Simulation summary

We ran LDA on a Si_In center in rhombohedral GaInF₆ (R3̄, No. 148) (substitution level 1/4) (remark: doubtful) and found that its total magnetization of the cell is 0.000 Bohr magnetons and its highest spin moment of any atom is 0.000 Bohr magnetons.
When a Nᵢ⁰ center in cubic Ta₄Sr₃O₁₂ (Im3̄, No. 204) (38-atom simulation cell) is calculated with r²SCAN, the largest host-atom relaxation distance is 1.349 Å.
We ran r²SCAN on trigonal Zn₇CaO₈ (P3m1, No. 156) and found that its formation energy per atom is -1.82 eV atom⁻¹.
When orthorhombic AuSb (Pnma, No. 62) is calculated with PBEsol, the density of electronic states g(E) within roughly 0.4 eV on either side of the Fermi level is 0.369 states/eV per atom.
We ran r2SCAN+D3(BJ) on orthorhombic TiZr₂GeO₈ (010) (Cmmm, No. 65) (10.0 Å slab) and found that its conduction band minimum below the vacuum level is 5.77 eV.
We ran WC on rhombohedral W₃Ti (0001) (R3̄m, No. 166) (4.6 Å slab) and found that its WF is 3.10 eV.
When a Ga_Al⁰ center in tetragonal Al₄GaSb₅ (I4̄, No. 82) (30-atom host supercell, chemical potentials taken from the elemental phases) is calculated with vdW-DF-cx (remark: doubtful: it includes the strain energy of another functional's geometry), the energy of formation is 0.07 eV.
We ran r2SCAN+D3(BJ) on trigonal ZrHfSe₃Te (P3̄m1, No. 164) and found that its density of electronic states g(E) within roughly 0.4 eV on either side of the Fermi level is 0.185 states/eV per atom.
We ran LDA on tetragonal CuRuCaSi₂ (100) (I4̄m2, No. 119) (6.0 Å slab) and found that its WF is 4.22 eV.
We ran MS-PBEl on rhombohedral Co₆Nb₆Ta (101̄1) (R3̄m, No. 166) (4.2 Å slab) (remark: doubtful) and found that its WF is 3.94 eV.
When monoclinic Hf₃Sc₂YN₆ (C2/m, No. 12) is calculated with PET-MAD-S 1.6 (machine-learned potential), the B0 is 219 GPa.
We ran HSE06 on tetragonal Au₄PtY₅ (110) (P4/mmm, No. 123) (7.5 Å slab) and found that its WF is 3.23 eV.
When tetragonal RhIr₂Cr (I4/mmm, No. 139) is calculated with PBEsol (remark: without LO-TO splitting), the highest-frequency Γ mode without LO–TO splitting is 256 cm^-1.
We ran N12-SX on alpha-W₂La₂O₉ and found that its calculated largest spacing between adjacent energy levels near the Fermi level is 4.816 eV and its calculated E_LUMO − E_HOMO is 4.816 eV.
When orthorhombic Cu₄MgCa₂Si₃ (C222, No. 21) is calculated with r2SCAN+SOC, the density of electronic states g(E) within roughly 0.4 eV on either side of the Fermi level is 0.384 states/eV per atom.
We ran BLYP on a v_V⁰ center in cubic W₂VNb (F4̄3m, No. 216) (32-atom host supercell, chemical potentials taken from the elemental phases) (remark: doubtful: it includes the strain energy of another functional's geometry) and found that its energy of formation is 2.16 eV.
When a v_Ti⁰ center (next to 1 Ge and 4 Si) in tetragonal V₂Ti₂GeSi (P4mm, No. 99) (24-atom simulation cell) is calculated with r²SCAN, the mean outward displacement of first-shell atoms from the defect site is -0.062 Å and the largest host-atom relaxation distance is 0.071 Å.
When the (110) surface of In3P2Sb (Cmc21) (12.7 Å film) is calculated with PBEsol, the γ_surf is 0.47 J/m^2.
When rhombohedral Ni₂Co₃Fe₂ (R3m, No. 160) is calculated with EAM (force field), the cell volume per atom is 11.2 Å³ per atom.
When rhombohedral V₃HfC₄ (112̄0) (R3̄m, No. 166) (4.5 Å slab) is calculated with HSE06 (remark: doubtful: it includes the strain energy of another functional's geometry), the γ_surf is 3.35 J/m^2.
We ran PBEsol on monoclinic Sn₅CdSe₆ (010) (C2/m, No. 12) (6.3 Å slab) and found that its γ_surf is 0.50 J/m^2.
We ran PBEsol on a Ta_Nb⁰ center in rhombohedral Nb₃TaCa₃N₈ (R3̄m, No. 166) (30-atom host supercell, chemical potentials taken from the elemental phases) and found that its energy of formation is -0.35 eV.
We ran r²SCAN on an Y_La center in tetragonal Al₄NiLa₂Ge₂ (I4/mmm, No. 139) (substitution level 1/8) and found that its density of electronic states g(E) within roughly 0.4 eV on either side of the Fermi level is 0.403 states/eV per atom.
We ran LDA on the (010) surface of In2Ga3P4As (Cm) (8.0 Å film) and found that its calculated smallest direct gap is 1.338 eV.
When triclinic InS (P1̄, No. 2) is calculated with r2SCAN+D3(BJ), the a-axis length is 3.952 Å, the b is 4.431 Å, the c lattice constant is 6.104 Å, the mass density is 5.155 g cm⁻³, the mean distance to the closest neighbouring atom is 2.547 Å and the average distance d_avg from S to the 3 nearest atoms is 2.565 Å. Experimentally, InS (orthorhombic, Pnnm) has a density of 5.2 g/cm³ (298 K).
When VPd14Ga (P4/mmm) is calculated with HSE06, the density of electronic states g(E) within roughly 0.4 eV on either side of the Fermi level is 0.715 states/eV per atom.
When Zn4Sb3PI4 (Cm) is calculated with rev-vdW-DF2, the average distance d_avg from Sb to the 4 nearest atoms is 2.702 Å and the average distance d_avg from P to the 4 nearest atoms is 2.485 Å.
We ran r²SCAN on tetragonal Ga₃Mn (P4₂/mnm, No. 136) (remark: doubtful: it includes the strain energy of another functional's geometry) and found that its formation energy per atom is -0.11 eV atom⁻¹.
We ran HSE06+BSE on tetragonal MgBa₂F₆ (I4/mmm, No. 139) and found that its lowest direct exciton binding energy is 1.163 eV and its n at 589 nm including e–h interaction is 1.583.
When orthorhombic Mg₅LaBaSi₃ (Imm2, No. 44) is calculated with SCAN+rVV10, the density of electronic states g(E) within roughly 0.4 eV on either side of the Fermi level is 0.350 states/eV per atom.
When tetragonal BiCaO₂I (100) (I4mm, No. 107) (9.9 Å slab) is calculated with TASK, the ionization energy is 4.12 eV.
When tetragonal MnMgSi (100) (P4/nmm, No. 129) (5.7 Å slab) is calculated with r²SCAN (remark: doubtful), the WF is 4.24 eV.